compound & system & theory & remark & result \\
\hline
Cl/NH-terminated β-Si$_3$N$_4$(0001) (6.0 Cl/nm², 6.0 NH/nm²) & etch step (*N)2SiCl2 + HCl(g) → (*N)SiCl3 + *NH (HCl breaking the Si-N back bond; once the site has reacted with 1 HCl; the site also has a dative bond to *NH2), simulation box with 1.50 nm² in-plane area & RPBE//r2SCAN+rVV10 & not checked against measurements & E$_{ads}$ of the reactant (negative if bound) 0.04 eV \\
SiO$_2$(101) (α-cristobalite, 4.9 single silanols/nm²) & reaction OH* + phenol → OPh* + H2O (surface group's replacement), simulation box cross-sectional area: 1.63 nm2 & rev-vdW-DF2//r2SCAN+rVV10 & not checked against measurements & E$_{ads}$ before reaction (negative = bound) -0.88 eV; reaction energy from separated reactants to separated products -0.01 eV; E$_{rxn}$ at the preferred site among those considered (non-interacting reactants to non-interacting products) -0.12 eV; relative energy of the adsorbed product state before desorption (separated reactants = 0) -0.38 eV; energy of desorption of the volatile reaction product 0.37 eV \\
H-covered Ge(111) & reaction GaCH3(g) + H* → GaH(CH3)* (insertion in a surface bond) at a surface Ge atom, 1.25 nm² cell & HSE06-D3(BJ)//r2SCAN+rVV10 with a CCSD(T) cluster correction & not checked against measurements & reactant adsorption energy (negative if bound) -0.37 eV; overall reaction energy, from the separated reactants to the product -1.40 eV \\
clean InN(000$\bar{1}$) with a 2×2 In-adatom reconstruction & reaction Ga(C2H5)3(g) → Ga(C2H5)2* + C2H5* (dissociative adsorption; Ga(C2H5)2 goes to the N rest atom and C2H5 to the In adatom) at an adatom and the nearest rest atom (bare In and bare N), slab model with a 1.30 nm² lateral cell & r2SCAN+rVV10 & not checked against measurements & reactant adsorption energy (negative if bound) -2.55 eV; overall reaction energy, from the separated reactants to the product -3.46 eV \\
diamond(100)-(2×1), with one H on each dimer atom & etch step (*C)2(*CH)CH + HF(g) → (*C)2CHF + *CH2 (HF breaking the C-C dimer bond), simulation box with 1.01 nm² in-plane area & RPBE//r2SCAN+rVV10 & not checked against measurements & E$_{ads}$ of the reactant (negative if bound) 0.03 eV; energy of the product state with respect to the non-interacting reactants 2.09 eV \\
Si(110) with a monolayer of H (one on each outermost Si atom) & etch step (*Si)(*SiH)2SiBr + H2O(g) → (*Si)(*SiH)SiBr(OH) + *SiH2 (H2O breaking the Si-Si chain bond), simulation box with 1.25 nm² in-plane area & rev-vdW-DF2//r2SCAN+rVV10 & not checked against measurements & E$_{ads}$ of the reactant (negative if bound) -0.18 eV; energy of the product state with respect to the non-interacting reactants 0.68 eV \\
monoclinic ZrO$_2$($\bar{1}$11) with a hydroxylated surface: terminal OH 2.3 nm⁻², bridging OH 2.3 nm⁻², H$_2$O 2.3 nm⁻² & reaction O-H* + SiH(NMe2)3 → O-SiH(NMe2)2* + HNMe2 (first ligand exchange), slab model with a 1.33 nm² lateral cell & HSE06-D3(BJ)//r2SCAN+rVV10 & not checked against measurements & reactant adsorption energy (negative if bound) -1.01 eV; reaction energy from separated reactants to separated products -1.25 eV; energy change from the separated reactants to the separated products, at the energetically preferred site found -1.49 eV; energy change from separated reactants to products still adsorbed on the surface -1.82 eV; desorption energy of the volatile product 0.57 eV \\
hydroxylated monoclinic HfO$_2$($\bar{1}$11), with 2.3 terminal OH and 2.3 bridging OH per nm² & reaction O-H* + SiMeCl3 → O-SiMeCl2* + HCl (first ligand exchange), simulation box cross-sectional area: 1.31 nm2 & rev-vdW-DF2//r2SCAN+rVV10 & not checked against measurements; that state lies past the path's highest saddle & E$_{ads}$ before reaction (negative = bound) -1.12 eV \\